DFT results

* Hf₄InMgNb₄ (No. 65): PET-OMat-S (machine-learned potential) arithmetic mean of the Voigt and Reuss shear moduli 42.21 GPa, Young's modulus E in the Hill approximation 111.4 GPa, Poisson's ratio from the Hill-averaged bulk and shear moduli 0.319, longitudinal wave velocity of the polycrystalline aggregate 4.001 km/s, vt (polycrystal) 2.061 km/s, Debye characteristic temperature from elastic data 251.2 K
* Ga₄InMgS₈ (No. 216), under uniaxial strain of -3% in the [111] direction: CHGNet 0.3.0 (machine-learned potential) (remark: without LO-TO splitting) highest Γ-point phonon frequency 319 cm-1
* BiLu₂O₆Sb (No. 146), biaxial ε∥ = -1%, (0001) plane: r2SCAN volume per atom 16.3 Å³/atom
* LaRb₂S₄Sc (No. 164): r2SCAN computed bandgap 2.43 eV
* Al₂N₅Sc₃ (No. 166), biaxial ε∥ = +2%, (0001) plane: HSE06 out-of-plane strain ε⊥ for the (0001) orientation -0.695 %
* Br₂MoO₂ (No. 9): r²SCAN+rVV10 volume per atom 22.4 Å³/atom
* InLuSc (No. 129), fixed LaScIn cell: r²SCAN+SOC near-Fermi-level density of states (DOS, window half-width ≈ 0.2 eV) 1.317 states/eV per atom
* C₂GeO₄ (No. 15): LDA enthalpy of formation -1.25 eV/atom
* B₆InTi₂ (No. 166): PET-OMat-S (machine-learned potential) single-crystal elastic constant C44 128.5 GPa, Poisson's ratio from the Hill-averaged bulk and shear moduli 0.199, longitudinal wave velocity of the polycrystalline aggregate 8.662 km/s, vt (polycrystal) 5.309 km/s, Debye characteristic temperature from elastic data 825.9 K
* Co₃Rh (No. 221): PBEsol (remark: without LO-TO splitting) highest Γ-point phonon frequency 231 cm-1
* AlGaN₂ (No. 166), under uniaxial strain of +2.4% in the [112̄0] direction: PBEsol softest optical mode frequency at q = 0 (negative if unstable) 167.8 cm-1, average lattice thermal conductivity at 300 K 14.23 W m-1 K-1, c-axis lattice thermal conductivity at 300 K 14.49 W m-1 K-1, average κL at 300 K (isotopically pure) 14.31 W m-1 K-1
* IrMoNbRu (No. 47): HSE06 K0 300 GPa
* Cu10InSn (C2/m), -2.4% biaxial strain in the (010) plane, other dimensions held: r2SCAN strain energy 15.59 meV per atom, mean in-plane stress σ∥ (positive = tensile) -8.297 GPa
* AlGaHg₂ (No. 12): PBEsol (remark: doubtful) Fermi velocity averaged over the Fermi surface 11.49 10⁵ m/s
* Cu₃GaY₂ (No. 8): PBEsol computed bandgap 0.00 eV
* CuPt₂Zn (No. 25): SevenNet-0 (machine-learned potential) softest optical mode frequency at q = 0 (negative if unstable) 19.03 cm-1